DFT results

GGA-PBE run on ScInSi2O7 (C2) finished: lowest zone-center optical phonon frequency (negative if imaginary) = 124.7 cm^-1
r²SCAN+D3(BJ) run on vanadium(III) oxide chloride (VOCl) (Pmmn) (remark: doubtful) finished: lowest zone-center optical phonon frequency (negative if imaginary) = -703.8 cm^-1